Computed values

At the DFT-r2SCAN level, an O atom (bonded to 3 Ga; 3.95 Å from the defect) at an O vacancy (charge +2; the missing O was bonded to 2 In and 1 Ga; nearest metals In at 1.6 Å, Ga at 2.6 Å, In at 2.6 Å, Ga at 3.1 Å and Ga at 3.6 Å) in In-Ga-O in the amorphous phase (In:Ga at. ratio 1:2) (remark: such values missed their lab check; a learned potential made the glass; includes a lasting rearrangement of the glass) shows an oxygen-17 quadrupolar coupling C_Q of 5.47 MHz and a quadrupolar asymmetry of 0.52.